Simulation summary

## Cu2SiO4 [I-42d], -0.8% (001) biaxial strain
HSE03 results
mean atomic volume: 11.3 A^3/atom

## LiK2BiCl6 [R3]
PET-MAD-S 1.6 (machine-learned potential) results
remark: doubtful
mean atomic volume: 27.6 A^3/atom